Calculated properties

| Compound | Space group | Theory | Mean Bader basin volume (Sr) [Å³] | Mean Bader basin volume (Ni) [Å³] | Mean Bader basin volume (Se) [Å³] | Mean Bader basin volume (Cl) [Å³] | Mean Bader basin volume (O) [Å³] |
|---|---|---|---|---|---|---|---|
| Sr2Ni(SeO3)2Cl2 | P21/c | r²SCAN+U | 17.3 | 9.4 | 14.8 | 26.9 | 13.9 |